compound	space group	system	functional	remark	result
gas-phase protolysis TaH2Cp2F + HF → TaHCp2F2 + H2	-	-	PW6B95-D3(BJ)//ωB97X-D3(BJ)	the same calculation in ωB97M-V missed its lab check on transition metals' reaction enthalpies	H(products) − H(reactants) at 298 K -94.6 kJ mol⁻¹
3C-SiC (F-43m) with S on 3.12% of the Si sites (1.5×10²¹ cm⁻³)	-	periodic array of neutral dopants, at the undoped r2SCAN lattice, site symmetry 3m	r2SCAN meta-GGA	not checked against measurements	solute lattice expansion coefficient (linear strain per solute number density) 0.62 Å3; theoretical strain-only band gap change ΔE_g on doping 0.002 eV
a-W₅₄Si₃₆C₁₀	-	liquid-quenched	DFT (PBEsol)	a learned potential made the glass	separation of the closest pair of C atoms 2.74 angstrom; closest C···Si contact 1.88 angstrom; closest C···W contact 1.96 angstrom; separation of the closest pair of Si atoms 2.33 angstrom; closest Si···W contact 2.38 angstrom; separation of the closest pair of W atoms 2.52 angstrom
GeO2 on Ge(001)	-	O atom (bonded to 2 Ge at 1.74 to 1.76 Å with an angle of 151°; 3.0 Å from the defect's centre; 1.3 Å into the amorphous GeO2 from the interface) at an O vacancy (charge 0; 0.1 Å into the amorphous GeO2 from the interface) in a stack	r²SCAN ΔSCF on HSE06 geometries	atoms' shifts narrowly missed their lab check; one small model of the interface	O 1s core-level shift (CLS) referenced to the same atom in the defect-free cell -0.47 eV
bixbyite indium(III) oxide	Ia3̄, no. 206	interstitial N atom, N↑ − N↓ equivalent to 2 μB at q = +1 and 1 μB at q = 0	DD-r²SCAN	the host also self-traps holes; from an extrapolated curve; such barriers missed their lab check, and real ones can be far lower	Marcus barrier for valence-band hole capture by the 0 charge state 0.42 eV
planar-constrained hexagonal h-ZnS with 33.3% of the cations replaced by Mg	-	zero stress, one Zn₃₂Mg₁₆S₄₈ special quasirandom structure (SQS)	HSE06 on r²SCAN+rVV10 geometries	not checked against measurements	total energy difference with respect to the wurtzite phase 251.0 meV per formula unit
β-silicon nitride	-	complex of a Si-on-N antisite and an O dopant on a N site, charge -1, spin 1/2, on the N site with 3 Si at a mean 1.74 Å and the N site with 3 Si at a mean 1.74 Å, about C1 symmetry, nucleus: N with 3 Si at 1.72 to 1.78 Å, 1.78 Å from the atom with the most spin	r²SCAN on HSE06 geometries	-	quadrupolar coupling constant C_Q for nitrogen-14 -2.18 MHz; local spin population from Voronoi analysis 0.039 electrons
α-cristobalite SiO₂(101) slab bearing 4.9 single silanols (≡Si-OH) per square nanometer of surface	-	band of the bend of OH bonded to Si (the 2nd highest in wavenumber of 3 such; one mode per cell) at the reacting site after the step O-H* + RuCpEt(CO)2 → O-Ru(C5H5)(CO)2* + C2H6, supercell cross-section 1.6 nm²	r²SCAN+rVV10	such values missed their lab check in r2SCAN+rVV10; the product may have lower forms	harmonic wavenumber 1008 cm^-1; harmonic frequency ω of the deuterated analog (D for H) 785 cm^-1
AlH(acac) adsorbed on Al/Cu-terminated η2-CuAl(001) (axes b < c < a)	-	acac: acetylacetonate	rev-vdW-DF2	this method missed its lab check	formation energy relative to Al(s), CH₄(g), H₂O(g) and H₂(g) 1.80 eV
In substituting for Ni in amorphous Ni₅₀Ta₅₀	-	averaged over the different sites	PBEsol on r²SCAN geometries	not checked against measurements; a learned potential made the glass; some hops end in hardly any well; only 1 site gave a value; sites were chosen for an easy hop of the host's atom	ΔE‡ for the hop into a neighboring Ni vacancy 2.99 eV
amorphous In-Ga-Zn-O (In:Ga:Zn = 2:3:1)	-	O atom (bonded to 2 Ga and 1 Zn; 2.81 Å from the defect) at an O vacancy holding two H (charge 0; as two H on metals; the missing O was bonded to 1 In and 2 Ga; nearest metals Ga at 2.0 Å, In at 2.1 Å, Ga at 2.5 Å, In at 3.0 Å and Ga at 3.4 Å)	LAK on r²SCAN geometries	such values missed their lab check; a learned potential made the glass	¹⁷O C_Q 5.42 MHz
Mg migration in bulk Cu	-	-	DFT (PBEsol)	the same calculation in r2SCAN missed its lab check	migration energy of the Mg–vacancy pair on Cu sites 0.79 eV
R3m InGaZnO₄ with 11.1% of the Ga atoms replaced by Sc (1.4×10²¹ cm⁻³)	-	crystal with separate Ga and Zn layers, neutral dopants in a periodic supercell, undoped r2SCAN lattice parameters, without SOC	HSE06 on r²SCAN geometries	not checked against measurements	Ω_cell × rms electron–dopant matrix element M_kk′ for k and k′ 0.73 Å⁻¹ apart at 1.51 eV from the band edge 57 eV Å³
gas-phase ligand exchange via proton transfer VCl₄ + (CH₃)₃CNH₂ → V((CH₃)₃CNH)Cl₃ + HCl	-	-	ωB97X-D3(BJ)	-	V–Cl bond distance (reacting bond, first reactant) 2.12 angstrom; first-reactant Mayer bond order for the V–Cl bond that undergoes reaction 1.20; q(V) (Hirshfeld, reactant 1) 0.34 e; separation between the H and N atoms of the second reactant's reacting bond 1.02 angstrom; Mayer bond order of the reacting H-N bond in the second reactant 0.99
dissociation of adsorbed CH₃CH₂I into adsorbed C₂H₅ and I on I-precovered Ir(111) (4.8 I atoms per nm²)	-	cell cross-section 1.03 nm^2	optB88-vdW//rev-vdW-DF2	the same calculation in rev-vdW-DF2 missed its lab check on clean surfaces' barriers; further bonds break past the saddle	energy barrier for the surface reaction from the adsorbed initial state 0.36 eV; reverse E_a relative to isolated adsorbed products 0.97 eV; ΔΔE_TS (covered − clean, each vs. gas phase) 0.58 eV
Ga on Si's site near the interface of amorphous SiO2 on amorphous InGaZnO4	-	1.3 Å into the amorphous SiO2 from interface 1, at a site bonded to 4 O	r2SCAN meta-GGA	one site in one model; a metastable level in HSE06; the same calculation in HSE06 missed its lab check	defect level (0/-1) above E_V of a-InGaZnO₄ 0.06 eV
amorphous In-Ga-Zn oxide (In:Ga:Zn = 10:1:1)	-	O atom (bonded to 3 In; to 4 In without the defect; 3.11 Å from the defect) at an O vacancy (charge 0; the missing O was bonded to 3 In and 1 Ga; nearest metals Ga at 1.7 Å, In at 1.9 Å, In at 2.4 Å, In at 2.9 Å and In at 3.5 Å)	LAK on r²SCAN geometries	such values missed their lab check; a learned potential made the glass	¹⁷O C_Q 3.06 MHz
intermediate of the gas-phase oxidative addition Rh(EtCp) + PH3 → RhH(EtCp)(PH2)	-	spin multiplicity 3, containing both old and new bonds	PW6B95-D3(BJ)//ωB97X-D3(BJ)	not checked against measurements	H_rel (298 K, separated reactants as zero) -113.4 kJ mol⁻¹
single free-standing layer of hexagonal BN	-	one impact of a neutral 5 eV F atom, incident along the normal, on a line that passes 0.71 Å from B at the top and 0.73 Å from N at the top, slab at 0 K, at the moment of the greatest force on the projectile	HSE06 on r²SCAN geometries	not checked against measurements; one trajectory, not a mean	potential energy referenced to the undisturbed surface and a distant projectile 2.42 eV
the gas-phase dissociative electron attachment e⁻ + SeCl(OSiMe3) → Se(OSiMe3)⁻ + Cl	-	-	r²SCAN-D4//ωB97X-D3(BJ)	not checked against measurements	thermochemical threshold at 0 K 0.74 eV
reaction H₂O* → OH* + H* on Rh(111) precovered with 1.3 hfac per nm²	-	1.57 nm² cell, hfac: hexafluoroacetylacetonate	harmonic transition-state theory on r²SCAN+rVV10//rev-vdW-DF2	the same calculation in rev-vdW-DF2 missed its lab check on clean surfaces' barriers; any barrier to entering the layer is left out; the slab's lower magnetic state isn't used	base-10 logarithm of the reaction probability per incident gas molecule at 300 °C, if not blocked by the layer -2.9
amorphous In-Ga-Zn oxide (In:Ga:Zn = 1:4:1)	-	Ga atom (bonded to 5 O at 1.87 to 2.01 Å), defect-free, quenched sample 7	r²SCAN with semicore states	such values missed their lab check; a learned potential made the glass	⁷¹Ga quadrupole coupling constant (C_Q) 16.0 MHz
bare (010) β-Ga₂O₃	-	Si atom (in F3Si; bonded to 3 F, and to O of the surface) of reacted SiF4 (split into F3Si (on Ga and O) and F (on Ga)), adsorbed at an areal density of 0.73/nm²	PBEsol ΔSCF on r²SCAN+rVV10 geometries	its lab check passed, but had no case like this; the surface is metastable, as it has a lower form; other products may be lower	BE(Si 2p3/2) relative to E_vac of the surface prior to adsorption (single-line experimental calibration) 109.94 eV
homonuclear pair of neutral lutetium atoms in isolation	-	lowest-energy electronic solution found, vs. two non-interacting atoms	scalar-relativistic CCSD(T)	not checked against measurements	pair interaction energy at an interatomic distance of 1.8 Å 8.183 eV; pair interaction energy at an interatomic distance of 2 Å 3.581 eV; pair interaction energy at an interatomic distance of 2.2 Å 1.349 eV; pair interaction energy at an interatomic distance of 2.4 Å 0.146 eV; pair interaction energy at an interatomic distance of 2.6 Å -1.004 eV
polar orthorhombic hafnia	Pca2₁, no. 29	complex of a Ti dopant on a Hf site and a Si dopant on a Hf site, +1 charge state, S = 1/2, symmetry close to C1	r²SCAN on HSE06 geometries	a lower, rearranged state exists; the electron may be partly the host's own	net spin magnetization summed over all Hf sites -0.01 electrons; net spin magnetization summed over all O sites 1.03 electrons; net spin magnetization summed over all Si sites -0.01 electrons; net spin magnetization summed over all Ti sites 0.00 electrons
breaking of the silicon-silicon bond in Si(SiH₃)F₂-SiH₃ (a molecular model of silicon) by the OH⁻ ion in water	-	with 6 extra explicit water molecules and 1 M etchant, via an associative route	ωB97M-V/C-PCM//B3LYP-D4	this method missed its lab check; in ωB97M-V/SMD it lies below a neighboring minimum, so is no barrier from that side	first transition-state free energy with respect to infinitely separated reactants (silicon–oxygen bond formation and hydrogen transfer, 25 °C) 18.0 kJ mol⁻¹
F-43m AlP with [Se_P] = 1.5×10²¹ cm⁻³ (6.25% of P sites)	-	periodic dopants in the neutral charge state, lattice vectors of the r2SCAN-relaxed undoped host, spin-orbit effects omitted	r2SCAN meta-GGA	not checked against measurements	VBM energy of the doped crystal relative to the pristine VBM, after alignment at the host cores -0.112 eV; VBM spectral weight 98 %; Se character at the top of the valence band 2.8 %; CBM shift upon doping, with host-core alignment -0.069 eV; spectral weight P_Km(k) of the conduction band edge state 99 %; Se contribution to the conduction band minimum 3.2 %
Al₇BN₈	Cm, no. 8	Be dopant on an Al site, atomically ordered alloy, substitution at the 4b Wyckoff site, 4 neighbouring N atoms, average site–N distance 1.90 Å	HSE06 hybrid DFT	-	closest beryllium–nitrogen distance, charge state +2 1.63 angstrom; Δr(Be) from the lattice site, q = +2 0.23 angstrom; closest beryllium–nitrogen distance, charge state +1 1.68 angstrom; Δr(Be) from the lattice site, q = +1 0.12 angstrom; closest beryllium–nitrogen distance, charge state -1 1.74 angstrom; Δr(Be) from the lattice site, q = -1 0.08 angstrom
Al(CH3)F adsorbed on Al/Rh-terminated RhAl(110) precovered with 6.9 Al(CH3) per nm²	-	1.01 nm² cell	rev-vdW-DF2	the layer rearranges into a higher form than its reference, and a lower one may exist; an adsorbed state may be short-lived	adsorbate net charge from Bader charge analysis 0.39 e; work-function difference between the surface with and without the adsorbate 0.27 eV; highest harmonic vibrational frequency of the adsorbate 3051 cm^-1
zincblende gallium arsenide	F4̄3m, no. 216	complex of an interstitial H atom and the As vacancy, net spin moment of 0 μB for the 0 charge state and 1 μB for the -1, metastable (not ground-state) structure at 0 and -1	HISS	one charge is never the lowest (negative U); from an extrapolated curve; such barriers missed their lab check, and real ones can be far lower	non-radiative electron-capture barrier by Marcus theory, starting from charge state 0 0.02 eV
vacancy-compensated Er-doped Pca2₁ Hf₀.₅Zr₀.₅O₂, Er on 6.25% of cation sites and vacancies on 1.56% of O sites	-	+2% biaxially strained (111) film, disorder represented by a single Hf₁₅Zr₁₅Er₂O₆₃ SQS, concerted polarization flip, polar and spacer layers exchanging roles	DFT-LDA	the same calculation in r2SCAN+rVV10 missed its lab check; real films switch at far lower fields	ideal coercive field from the steepest point of the switching energy profile, forward 7.3 MV/cm; backward intrinsic coercive field (maximum-slope estimate from the switching path) 5.4 MV/cm
N-substituted m-phase HfO₂ (P21/c) with an anion-site N fraction of 3.12% and a compensating O-vacancy fraction of 1.56%	-	epitaxially matched to polar-phase (001) at -2% in-plane biaxial strain, oriented to minimize its own energy, Hf₃₂O₆₁N₂ cell	DFT (PBEsol)	not checked against measurements	ΔE vs. polar Pca21 film -54.0 meV per formula unit